bixbyite In2O3, S_O defect, defect charge +3, electron spin 1/2, point symmetry ~C1; PBEsol on HSE06 geometries (remark: this charge is never the stable one); N↑ − N↓ summed over all In atoms: 0.03 electrons; N↑ − N↓ summed over all O atoms: 0.62 electrons; N↑ − N↓ summed over all S atoms: 0.36 electrons